compound; space group; method; r2SCAN E_g w/o SOC [eV]
Li6Ge2O7; P2_1/c; r2SCAN; 4.74
MoNa3N3; Cc; r2SCAN; 1.86